Calculated properties

| Formula | Case | Functional | Remark | ω_max(Γ) [cm⁻¹] |
|---|---|---|---|---|
| ZnCl2 | sheet, +1.5% biaxial strain in its plane | LDA | without LO-TO splitting | 281 |